DFT results

- wurtzite aluminium nitride, Y_Al–v_Al center, charge 0, spin 3/2, about Cs symmetry, nucleus: Al with 4 N at 1.87 to 1.88 Å, 1.88 Å from the atom with the most spin, mean of 2 alike: HSE06 (remark: the sign means little, as η is near 1) quadrupole coupling eQVzz/h of ²⁷Al 2.76 MHz, field-gradient asymmetry η 1
- α-aluminum(III) oxide, C_Al–La_Al center, charge 0, spin 1/2, about C1 symmetry, nucleus: Al with 6 O at 1.76 to 2.05 Å, 2.44 Å from the atom with the most spin: HSE06 quadrupole coupling eQVzz/h of ²⁷Al -8.32 MHz, field-gradient asymmetry η 0.17, net spin on the atom (in its Voronoi cell) 0.004 electrons, net s spin on the atom (in its PAW sphere) 0.001 electrons, net p spin on the atom (in its PAW sphere) 0.001 electrons